## reactant complex of the gas-phase protolysis CuI + (CH3)3CNH2 → Cu((CH3)3CNH) + HI, spin-zero state
ωB97X-D3(BJ) results
separation of the hydrogen and iodine atoms between which the reaction forms a bond: 4.80 Å
Mayer bond order for the hydrogen–iodine bond established in the course of the reaction: 0.00